DFT results

We ran RPBE//r²SCAN+rVV10 on the etch step (*Si)3SiH + HF(g) + H2O(g) → (*Si)3SiF + H2(g) + H2O(g) (HF replacing H, with H2O as the proton's relay) on Si(111) terminated with one H per outermost Si atom (1.15 nm² cell) (remark: not checked against measurements) and found that its coadsorption energy of the two molecules before reaction (negative = bound) is -0.20 eV, its reaction energy at infinite separation of both reactants and products is -0.85 eV, its reaction energy from the separated reactants to the adsorbed products, before desorption is -0.88 eV and its desorption energy of the two gaseous products together is 0.04 eV. We ran DFT-PBEsol on Be-doped polar orthorhombic HfO2 (Pca2₁) with Be on 3.12% of cation sites and charge-compensating vacancies on 1.56% of O sites ((001) film at 0% biaxial strain, one quasi-random Hf31BeO63 cell, single domain, axis 1 the long one and 3 along the polarization as counted from fluorite) (remark: not checked against measurements) and found that its piezoelectric coefficient e33 is -1.64 C m⁻², its piezoelectric coefficient e31 is -1.49 C m⁻², its piezoelectric coefficient e32 is -1.49 C m⁻², its piezoelectric coefficient e15 is -0.13 C m⁻² and its piezoelectric coefficient e24 is 0.62 C m⁻². When the elementary step CH3NC(CH2)O* + * → CH3NC(CH)O* + H* on Ru(10-11) is calculated with harmonic transition-state theory on r²SCAN+rVV10//rev-vdW-DF2 (remark: the same calculation in rev-vdW-DF2 missed its lab check on barriers), the log10 of the forward rate constant in s⁻¹ at 200 °C is 8.7, the log10 of the forward rate constant in s⁻¹ at 300 °C is 9.6, the log10 of the forward rate constant in s⁻¹ at 400 °C is 10.1 and the log10 of the reverse reaction rate per site in s⁻¹ at unit coverages and 300 °C is 7.0. When gaseous SbF2 (name: antimony difluoride) is calculated with ωB97M-V//ωB97X-D3(BJ), the Sb 5p character of the vertically ionized orbital is 86 %, the F 2p character of the vertically ionized orbital is 11 % and the r_rms (ionized orbital, vertical ionization) is 1.6 angstrom. We ran optB88-vdW//r²SCAN+rVV10 on (cyclopentadienyl)tris(dimethylamido)hafnium adsorbed on a full inhibitor layer of acetic acid (bound by AcOH → C2H3O2* + ½ H2; 7.4 per nm²) on clean W(110) surface (1.48 nm² cell) (remark: not checked against measurements) and found that its E_ads of the molecule (negative = bound) is -0.79 eV. We ran DD-PBE0 on HSE06 geometries on a N_{i} center in wurtzite GaN (charge 0, spin 1/2, about Cs symmetry, nucleus: Ga with 4 N at 1.97 to 2.07 Å, 3.41 Å from the atom with the most spin) and found that its ⁶⁹Ga nuclear quadrupole coupling eQV_zz/h is 16.8 MHz and its Voronoi spin population of the atom is -0.002 electrons. When F-43m 3C-SiC with In impurities filling 3.7% of the C sites (N_In = 1.8×10²¹ cm⁻³) (periodic array of neutral dopants, at the undoped r2SCAN lattice, no spin-orbit coupling) is calculated with HSE06 on r²SCAN geometries (remark: not checked against measurements), the calculated mean energy of the lowest majority-spin impurity band in the gap (above the valence band edge) is 1.15 eV, the calculated bottom of the lowest majority-spin impurity band in the gap (above the valence band edge) is 0.91 eV, the calculated top of the lowest majority-spin impurity band in the gap (above the valence band edge) is 2.50 eV, the filling fraction of the lowest in-gap impurity band in the majority spin channel is 89 %, the share on In of the lowest majority-spin impurity band in the gap is 36 % and the share on In's neighbors of the lowest majority-spin impurity band in the gap is 31 %. We ran LAK with a full core hole on r²SCAN geometries on an O atom (neighbours Ga at 1.84 Å (which has 4 O), Ga at 2.01 Å (5 O), In at 2.08 Å (6 O); 2.77 Å from the defect) at an O vacancy (charge +2; the missing O was bonded to 2 In and 1 Ga; nearest metals In at 2.1 Å, In at 2.4 Å, Ga at 2.6 Å, Ga at 3.6 Å and In at 3.7 Å) in amorphous ternary oxide containing indium and gallium in a mole ratio of 1 to 1 (1 eV broadening, energy scale calibrated to ZnO's measured peak) (remark: such values missed their lab check; a learned potential made the glass; includes a lasting rearrangement of the glass) and found that its oxygen K-edge photoabsorption onset (defined by σ reaching 0.25 Mb) is 531.88 eV, its spectral centroid Ec of the oxygen K-edge absorption in the range 528 to 548 eV is 538.84 eV, its X-ray absorption peak energy Ep (O K edge, 1st of 3 peaks) is 534.4 eV, its O K-edge absorption peak energy (2nd of 3 peaks) is 538.0 eV and its photon energy at the 3rd of 3 O K-edge absorption maxima is 546.4 eV. We ran DFT-r2SCAN on a B_{Si}-V_{O} pair in sinoite (Si2N2O) (charge -1, atom: N with 1 B at 1.50 Å and 2 Si at 1.73 Å, 1.5 Å from the defect) (remark: the vacancy's electrons may be shared out unevenly) and found that its ground-state partial charge on nitrogen from Bader analysis is -2.29 e and its defect-induced change in the Bader charge on nitrogen is 0.02 e. When atomic hydrogen (one atom) on a pristine freestanding monolayer h-BN nanosheet (where it lands) is calculated with r²SCAN+rVV10 (remark: within the noise), the highest harmonic vibrational frequency of the guest (sheet fixed) is 171 1/cm and the harmonic wavenumber of the guest with the sheet held still (2nd highest mode, negative if imaginary) is -119 cm-1. When gaseous Ru(CO)4(NCMe)⁻ (doublet, in loosely held pieces, anion of: (acetonitrile)tetracarbonylruthenium) is calculated with ωB97X-D3(BJ), the closest Ru-C distance is 1.856 angstrom and the ruthenium–nitrogen distance is 6.506 angstrom. When the vacancy left by removing a top Mg atom (originally bonded to 5 F) and 2 F on (110) MgF2 (1.58 nm² cell) is calculated with r²SCAN+rVV10 (remark: not checked against measurements), the change in energy once the other metal atoms can change sites is -1.04 eV.